RbAuSe₂O₈ (C2/m) by HSE -> theoretical electronic band gap 3.1 eV
Ag12Zn11In12WSe36 (Cm) by HSE -> theoretical electronic band gap 0.0 eV
MgGeTeO₆ (P4₂nm) by HSE -> theoretical electronic band gap 3.1 eV
Ni₃Co₇ (Amm2) by r²SCAN -> theoretical electronic band gap 0.0 eV
Cu₂Sc₇Te₂ (Imm2) by HSE -> theoretical electronic band gap 0.0 eV
TlTbSe2 (R-3m) by HSE (remark: 4f levels left out) -> theoretical electronic band gap 1.7 eV
Hf₄PbSr₂₃O₃₂ (Cmmm) by HSE -> theoretical electronic band gap 4.1 eV
VTaO₄ (I4₁md) by HSE -> theoretical electronic band gap 2.8 eV